Cu2HgGeTe2S2 [Fmm2, No. 42], H_i center by a hydrogen-like model (on r2SCAN's band mass) (remark: a hydrogen-like estimate) -> donor depth below Ec 0.01 eV, min(ET − EV, EC − ET) for the deepest defect level 0.01 eV
Co4Ni5Al [Cmmm, No. 65], (010) surface by r²SCAN -> E_surf 2.4 J/m2
BaCaSiO4 [Pnma, No. 62] by r²SCAN -> magnetic moment 0.0 μ_B/atom
MgAl2C2 [P3m1, No. 156] by r²SCAN -> crystallographic density Dx 2.77 g cm⁻³, cohesive energy 4.78 eV/atom
CuAu7(SeO3)8 [P-1, No. 2] by HSE -> calculated band-gap energy 1.8 eV
PbPtBr6 [C2/c] by DD-r2SCANH with spin-orbit coupling -> DD-r2SCANH minimum direct gap minus fundamental gap 0.03 eV
Au3InO6 [C2/m] by r²SCAN -> shear modulus 34 GPa, Young's modulus E 89 GPa
Ru3ZnAl5 [Fdd2] by r²SCAN -> average volume per atom 14 Å³/atom